Computed values

At the r²SCAN level, YMnCoC2 (space group I-4m2) shows a σ_abs/V for a small spherical nanoparticle in water at λ = 400–700 nm of 19 μm²/μm³ and a σ_abs/V for a small spherical nanoparticle in water at λ = 700–1350 nm of 6.0 μm²/μm³.
At the r²SCAN level, LiMg3Rh2 (space group P-3m1) shows a σ_abs/V for a small spherical nanoparticle in water at λ = 400–700 nm of 24 μm²/μm³ and a σ_abs/V for a small spherical nanoparticle in water at λ = 700–1350 nm of 5.2 μm²/μm³.
According to r²SCAN, ZnGa6Al (space group C2/m) has a σ_abs/V for a small spherical nanoparticle in water at λ = 400–700 nm of 3.9 μm²/μm³ and a σ_abs/V for a small spherical nanoparticle in water at λ = 700–1350 nm of 1.1 μm²/μm³.
At the r²SCAN level, Sc5MgIr4 (space group P4/mmm) shows a σ_abs/V for a small spherical nanoparticle in water at λ = 400–700 nm of 22 μm²/μm³ and a σ_abs/V for a small spherical nanoparticle in water at λ = 700–1350 nm of 4.6 μm²/μm³.